{"compound": "low-density amorphous InGaZnO4 (5.53 g/cm³)", "system": "Zn atom (neighbours O at 1.94, 2.00 and 2.03 Å; nearest metal Zn at 2.74 Å; 2.17 Å from the defect) at an O vacancy holding one H (charge 0; as H on metal; the missing O was bonded to 3 In and 1 Zn; nearest metals In at 1.8 Å, Zn at 2.2 Å, In at 2.5 Å, In at 2.7 Å and In at 2.8 Å)", "method": "HSE06 on r2SCAN geometries", "remark": "not checked against measurements; a learned potential made the glass; it may ionize in a larger cell; the isotropic part lacks core polarization; this form is never the stable one in HSE06", "zinc-67 isotropic hyperfine constant [MHz]": 246, "principal ⁶⁷Zn HFCC (smallest in magnitude) [MHz]": 234, "⁶⁷Zn HFC tensor principal value of intermediate magnitude [MHz]": 238, "⁶⁷Zn hyperfine tensor eigenvalue of greatest magnitude [MHz]": 267}